Calculated properties

According to GGA-PBEsol, a Ba dopant on a Sr site in SrMgNiGa [R3m] (1 in 8) has a substitution energy of 0.15 eV. At the LDA level, an As dopant on a S site in ZnGa2S4 [P-42m] (1 in 16) (remark: doubtful: it includes the strain energy of another functional's geometry) shows a substitution energy of 2.33 eV. According to PET-MAD-S 1.6 (machine-learned potential), a Cl dopant on a Se site (site 2 of 8) in V9Se8 [P1] (1 in 16) has a substitution energy of 1.11 eV. At the HSE level, a Se dopant on a Te site in MgY2Te4 [I41/amd] (1 in 16) (remark: doubtful: it includes the strain energy of another functional's geometry) shows a substitution energy of -0.70 eV. At the SevenNet-0 (machine-learned potential) level, a Si dopant on an As site (next to 2 As and 8 V) in V5As3 [C2/c] (1 in 12) shows a substitution energy of -1.25 eV. At the r²SCAN level, Te substituting for Se in CdSe [Fm-3m] (1 in 27) shows a substitution energy of 0.71 eV. At the HSE level, a Ga dopant on a Sn site (site 1 of 3) in Sn3GeSi6 [Cm] (1 in 9) (remark: doubtful: it includes the strain energy of another functional's geometry) shows a substitution energy of 0.12 eV. At the HSE level, a H dopant on an O site in MgLa2GeO6 [R-3] (1 in 18) shows a substitution energy of 6.21 eV. At the HSE level, Cu substituting for Zn in VIr2Zn [P4/mmm] (1 in 8) shows a substitution energy of 0.84 eV. According to MS0, a Hg dopant on an Au site in Hf4Pt3Au [Pm] (1 in 4) (remark: doubtful: it includes the strain energy of another functional's geometry) has a substitution energy of 1.11 eV. According to HSE, a Rb dopant on a K site in KPbF2Br [C2/c] (1 in 6) has a substitution energy of 0.10 eV. At the SevenNet-l3i5 (machine-learned potential) level, a Cl dopant on a S site in Pb3SSe2 [C2/c] (1 in 6) shows a substitution energy of -0.76 eV.